Simulation summary

[PBEsol] ordered ZrTa1.5Nb1.5O6 (#1): longitudinal speed of sound in a polycrystal = 5.652 km/s, transverse speed of sound in a polycrystal = 2.977 km/s, elastic Debye temperature = 413.2 K
[r2SCAN] ordered Ag2ZnSiSe2.5S1.5 (#1): longitudinal speed of sound in a polycrystal = 4.096 km/s, transverse speed of sound in a polycrystal = 1.929 km/s, elastic Debye temperature = 227.7 K
[PBEsol] Zr3TiSi4 (Cm) (remark: doubtful: it relaxed to a cell whose proportions differ from the given one's by over 8%): longitudinal speed of sound in a polycrystal = 7.192 km/s, transverse speed of sound in a polycrystal = 4.225 km/s, elastic Debye temperature = 546.1 K
[PET-MAD-S 1.6 (machine-learned potential)] TiTaWPt (#216): longitudinal speed of sound in a polycrystal = 4.502 km/s, transverse speed of sound in a polycrystal = 2.327 km/s, elastic Debye temperature = 307.6 K
[PBEsol] NbTa2VC2 (#6): longitudinal speed of sound in a polycrystal = 5.959 km/s, transverse speed of sound in a polycrystal = 3.209 km/s, elastic Debye temperature = 453.9 K
[PET-OMat-S+D3(BJ) (machine-learned potential)] ordered Al0.5Ga0.5P0.375As0.5Sb0.125 (#6): longitudinal speed of sound in a polycrystal = 5.472 km/s, transverse speed of sound in a polycrystal = 3.103 km/s, elastic Debye temperature = 363.8 K
[PBEsol] Ba3SiO5 (#215): longitudinal speed of sound in a polycrystal = 4.794 km/s, transverse speed of sound in a polycrystal = 2.395 km/s, elastic Debye temperature = 305.5 K
[PET-OMat-S (machine-learned potential)] K3SbTe4 (#217): longitudinal speed of sound in a polycrystal = 2.029 km/s, transverse speed of sound in a polycrystal = 1.169 km/s, elastic Debye temperature = 112.6 K